First-principles data

formula; functional; remark; result
Fm-3m Ag(100) on P21/c Pb2O3(10-1); r2SCAN+rVV10; -; "shortest distance across 2.23 Å; interface dipole -0.664 eV"
MgSi on amorphous Al2O3; r²SCAN; "a learned potential made the glass; this method failed a lab check: effective work function on HfO₂"; effective work function 3.37 eV
tetragonal TiAl₃(112) on hexagonal BeO(10-10); r2SCAN+rVV10; -; "shortest distance across 1.99 Å; interface dipole 0.617 eV"
orthorhombic AlGaN₂(100) [wurtzite (11-20)]/monoclinic TiS₃(001); r2SCAN+rVV10 with HSE06 band edges; -; "valence offset (film less substrate) -0.374 eV; conduction offset (film less substrate) 2.93 eV"